First-principles data

formula & case & functional & remark & result \\
\hline
monoclinic HfO₂(001) slab supported on non-crystalline SiO₂ & O atom (bonded to 4 Hf at 2.17 to 2.24 Å; 3.1 Å from the defect's centre; 2.6 Å into the monoclinic HfO2 from the interface) at an O vacancy (charge -1; spin moment 1 μB; 0.8 Å into the monoclinic HfO2 from the interface) in a stack & r²SCAN ΔSCF on HSE06 geometries & atoms' shifts narrowly missed their lab check; one small model of the interface; the mean of any spin-split line & core-level O 1s binding-energy shift (relative to the same atom without the defect) -0.28 eV \\
amorphous In-Ga oxide (In:Ga = 2:1) & O atom (neighbours In at 2.09 Å (which has 5 O), In at 2.12 Å (5 O), Ga at 2.16 Å (5 O), In at 2.21 Å (5 O); 2.86 Å from the defect) at interstitial H (charge -1; as H on metal; nearest metals In at 2.0 Å, In at 2.0 Å, Ga at 3.0 Å, Ga at 3.2 Å and In at 3.5 Å) & HSE06 ΔSCF on r²SCAN geometries & not checked against measurements; a learned potential made the glass; usually not the lowest form at this charge; includes a lasting rearrangement of the glass; without the cell's charged background, about 0.2 eV higher per unit of positive charge & core-level O 1s binding-energy shift (relative to its element's mean in the defect-free film) 0.27 eV \\